DFT results

Task: estimate the PBEsol+SOC result for MoVPtWSe8 (P2) (remark: doubtful: it includes the strain energy of another functional's geometry).
Answer: E$_{mix}$ (ref. MoVPt$_{2}$Se$_{8}$ and MoVW$_{2}$Se$_{8}$, both P2) 21.49 meV atom⁻¹

Task: estimate the DFT-LDA result for an atomically thin sheet of W$_{2}$N$_{3}$ (P6$_{3}$/mmc, hexagonal) (1 layer).
Answer: WF 7.37 eV

Task: estimate the r2SCAN+D3(BJ) result for Na at the Li position in LiIrF$_{6}$ (R$\bar{3}$, rhombohedral) (1 in 4) (remark: doubtful: the run may have ended in a false, metastable or unconverged electronic or spin state).
Answer: DOS within ~0.4 eV of E$_{F}$ 0.344 states/eV per atom and spin polarization P close to the Fermi level -98.00 %

Task: estimate the GGA-PBEsol result for enargite Cu$_{3}$AsS$_{4}$.
Answer: DOS within ~0.4 eV of E$_{F}$ 0.211 states/eV per atom

Task: estimate the GGA-PBEsol result for the (001) surface plane of AuSnSb (Pbca, orthorhombic) (6.6 Å film).
Answer: E$_{surf}$ 0.43 J m-2

Q: What does r²SCAN give for Sc at the Y position in Y$_{2}$GaTe (R$\bar{3}$m, rhombohedral) (1 in 14)?
A: The unit cell dimension a is 4.096 Å, the lattice parameter c is 22.54 Å, the average bond length at the dopant site (6 nearest neighbors) is 2.906 Å and the volumetric strain based on volume per atom is -1.193 %.

Task: estimate the PET-OMAD-S (machine-learned potential) result for the (010) surface plane of ordered Mg$_{0.5}$Zn$_{0.5}$Te (Pna2$_{1}$, orthorhombic) (8.9 Å film).
Answer: E$_{surf}$ 0.28 J m-2

Task: estimate the r²SCAN result for B at the Zn position in MgSc$_{4}$ZnO$_{8}$ (R3m, rhombohedral) (1 in 4).
Answer: substitution energy E$_{sub}$ 1.98 eV